{"formula": "diamond (carbon)", "case": "S–H defect pair (S(C)–Hᵢ), charge 0, spin 1/2, about Cs symmetry, nucleus: C with 4 C at 1.52 to 1.57 Å, 2.48 Å from the atom with the most spin, mean of 2 alike", "xc": "r2SCAN on HSE06 geometries", "remark": "in a test radical the isotropic part was over 25% off the all-electron value", "isotropic ¹³C hyperfine coupling a [MHz]": 63.8, "axial ¹³C hyperfine coupling b (A∥ = a + 2b) [MHz]": 0.99}